Simulation summary

compound, case, method, remark, result
amorphous InGaZnO4 quenched at 3 K/ps, "Zn atom (bonded to 5 O; 2.92 Å from the defect) at an O vacancy with one H 2.1 Å away (charge -1; as H on metal; the missing O was bonded to 2 In, 1 Ga and 1 Zn; the metals nearest to the vacant site are In at 1.3 Å, In at 2.1 Å, Ga at 2.3 Å, Zn at 2.7 Å and Ga at 3.4 Å)", DFT-r2SCAN, "not checked against measurements; a learned potential made the glass; metals trap two of the electrons, and in HSE06 such forms are almost never as stable as charge +1; without the cell's charged background, about 0.2 eV higher per unit of positive charge; with the core hole its sign may differ", Zn 1s XPS binding energy shift (initial-state approximation) referenced to the mean of all Zn sites in the defect-free film 0.07 eV; initial-state chemical shift of the Zn 1s XPS binding energy from the same atom's defect-free value 0.17 eV
SiH2I2 adsorbed on Si-terminated NbSi2(10-12) precovered with 16.3 F per nm², 1.53 nm² cell, rev-vdW-DF2, the surface itself rearranges; it may split as it lands; the layer has a lower arrangement that the search missed; may include a further rebuilding of the surface, net Bader charge of the adsorbate 0.08 e; adsorption-induced work function change -0.11 eV; maximum harmonic vibrational wavenumber of the adsorbate 2207 1/cm